{"compound": "Rh1 Ta8", "system": "thin film exposing the (110) face, around 14 angstroms thick, outermost tantalum swapped out for molybdenum", "method": "hybrid DFT (HSE06)", "calculated band gap [eV]": 0.0}
{"compound": "In4AlP2Sb3", "space_group": "Cm", "system": "(010) surface, 6.5 Å film", "method": "hybrid DFT (HSE06)", "mean distance to the nearest neighbour [Å]": 2.566, "distance between the film's outermost nuclei [Å]": 5.180, "shortest distance between two atoms [Å]": 2.371}
{"compound": "orthorhombic Co2 Ni2 Pd1 Si10", "space_group": "Imm2", "method": "PET-OMat-S (machine-learned potential)", "volume [Å³ per atom]": 14}
{"compound": "tetragonal Al2 Ba1 In6", "space_group": "P4/mmm", "method": "hybrid DFT (HSE06)", "formation energy [eV per atom]": -0.1}
{"compound": "(001) monoclinic Ag2 O3 S1 surface", "space_group": "P2₁/c", "system": "9.4 Å slab", "method": "hybrid DFT (HSE06)", "calculated smallest direct gap [eV]": 4.327, "experiment": "bulk Ag2 O3 S1 (P21/c): optical gap = 3.31 eV (powder, UV-vis diffuse reflectance)"}
{"compound": "monoclinic C5 Ge3", "space_group": "Cm", "method": "DFT (r2SCAN)", "remark": "doubtful", "electron effective mass [electron masses]": 0.46}
{"compound": "monoclinic S1 Sb4 Te5", "space_group": "Cm", "method": "rVV10", "volume [Å³ per atom]": 33}
{"compound": "CaPdMnGe2", "space_group": "I-4m2", "method": "PBEsol+DMFT", "largest lasting moment of a d shell in the paramagnet [μB]": 3.193, "largest instantaneous moment of a d shell [μB]": 3.423}
{"compound": "orthorhombic In1 Mg2 N4 P1", "space_group": "Pmn2₁", "method": "PET-OMat-S (machine-learned potential)", "shear modulus (Hill average) [GPa]": 79.80, "Young's modulus (Hill average) [GPa]": 200.9, "Poisson's ratio (Hill average)": 0.259, "longitudinal speed of sound in a polycrystal [km/s]": 7.591, "transverse speed of sound in a polycrystal [km/s]": 4.332, "elastic Debye temperature [K]": 622.2}
{"compound": "(100) tetragonal Ni2 Sn1 Zr2 surface", "space_group": "P4₂/mnm", "system": "3.5 Å slab", "method": "DFT (r2SCAN)", "surface energy [J/m²]": 2.0}
{"compound": "(311) L12 AuCu₃ surface", "space_group": "Pm3̄m", "system": "4.5 Å slab", "method": "hybrid DFT (HSE06)", "remark": "doubtful: it includes the strain energy of another functional's geometry", "surface energy [J/m²]": 1.4}
{"compound": "FeSeS", "space_group": "P213", "system": "(001) surface, 8.3 Å film", "method": "DFT (r2SCAN)", "calculated smallest direct gap [eV]": 0.803}
{"compound": "rutile SnO₂", "space_group": "P4₂/mnm", "system": "molybdenum dopant on a tin site, on 1 of 8 sublattice sites", "method": "hybrid DFT (HSE06)", "remark": "doubtful", "calculated widest gap near the Fermi level [eV]": 1.012, "experiment": "undoped SnO2 (P42/mnm): band gap = 3.6 eV (bulk)"}
{"compound": "(110) tetragonal Fe2 Mn4 Ni3 Pt1 surface", "space_group": "P4mm", "system": "8.1 Å slab", "method": "DFT (PBEsol)", "remark": "doubtful: the cells may be in different spin or electronic states, so their differences needn't come from the stated change", "magnetic moment [μB per atom]": 1.3}
{"compound": "orthorhombic Fe2 Hf1 O6 Pb1", "space_group": "Amm2", "system": "neutral native oxygen interstitial, supercell of 30 atoms", "method": "BEEF-vdW", "remark": "not the ground state", "net spin moment of the cell [μB]": 30, "largest spin moment on one atom [μB]": 3.922}
{"compound": "triclinic Al1 As2 In5 Sb4", "space_group": "P1", "system": "neutral antisite arsenic on the antimony sublattice (site 4 of 4), supercell of 36 atoms", "method": "HISS", "calculated widest gap near the Fermi level [eV]": 0.474, "calculated gap between filled and empty levels [eV]": 0.474}
{"compound": "Si1 Te1", "system": "aluminum dopant on a silicon site in a sheet, on 1 of 18 sublattice sites", "method": "DFT (r2SCAN)", "calculated widest gap near the Fermi level [eV]": 0.420, "calculated gap between filled and empty levels [eV]": 0.000}
{"compound": "MAX-phase Ti₂GaN", "system": "tin dopant on a gallium site, on 1 of 8 sublattice sites", "method": "r²SCAN+rVV10", "density of states within about 0.4 eV of the Fermi level [states/eV per atom]": 0.421}
{"compound": "(100) orthorhombic K2 Pd1 S2 surface", "space_group": "Pbam", "system": "13.6 Å slab", "method": "DFT-LDA", "electron affinity [eV]": 3.4}
{"compound": "hexagonal P1 Sb1 Ti2", "space_group": "P6₃/mmc", "system": "cadmium dopant on an antimony site, dopant: Cd, 25%", "method": "r²SCAN+rVV10", "density of states within about 0.4 eV of the Fermi level [states/eV per atom]": 0.552}
{"compound": "BaSr2S3", "space_group": "P-3m1", "system": "neutral Ba vacancy, 24-atom cell, from the pure elements", "method": "PET-OMat-S (machine-learned potential)", "formation energy [eV]": 6.7}
{"compound": "(001) monoclinic Ba3 Ge4 In2 surface", "space_group": "C2/m", "system": "17.4 Å slab", "method": "hybrid DFT (HSE06)", "remark": "doubtful: it includes the strain energy of another functional's geometry", "surface energy [J/m²]": 0.5}
{"compound": "tetragonal Ge1 La8 Se7", "space_group": "I4/mmm", "system": "neutral lanthanum monovacancy (site 3 of 3), supercell of 32 atoms", "method": "DFT (r2SCAN)", "density of states within about 0.4 eV of the Fermi level [states/eV per atom]": 0.469}
{"compound": "triclinic Se6 Ti1 Zr1", "space_group": "P1̄", "method": "r²SCAN+D3(BJ)", "volume [Å³ per atom]": 23}
{"compound": "Al2C", "space_group": "P-3m1", "method": "vdW-DF3-opt2", "density of states within about 0.4 eV of the Fermi level [states/eV per atom]": 0.157}
{"compound": "monoclinic Cl1 Sb1 Se1", "space_group": "P2₁/m", "method": "r²SCAN+D3(BJ)", "remark": "doubtful: it relaxed to a cell whose proportions differ from the given one's by over 8%", "volume [Å³ per atom]": 28}
{"compound": "(100) orthorhombic Bi1 Ca2 Cd1 Sb1 surface", "space_group": "Cmc2₁", "system": "9.3 Å slab", "method": "N12", "ionization energy [eV]": 3.5}
{"compound": "Ni2AuCu", "space_group": "I-4m2", "system": "(100) surface, 3.7 Å film", "method": "DFT-LDA", "work function [eV]": 5.0}
{"compound": "Sc3BC3", "space_group": "P4/mmm", "system": "(110) surface, 4.7 Å film", "method": "DFT (PBEsol)", "work function [eV]": 3.7}
{"compound": "monoclinic Ag1 Cs1 S3 Te1", "space_group": "P2₁/c", "system": "selenium dopant on a sulfur site (site 3 of 3), on 1 of 12 sublattice sites", "method": "DFT (PBEsol)", "substitution energy [eV]": 0.1}
{"compound": "monoclinic Cu1 Si3 Y1", "space_group": "P2/m", "method": "DFT (r2SCAN)", "volume [Å³ per atom]": 17}
{"compound": "La6Sn2Te3S", "space_group": "P-1", "method": "BEEF-vdW", "density of states within about 0.4 eV of the Fermi level [states/eV per atom]": 0.555}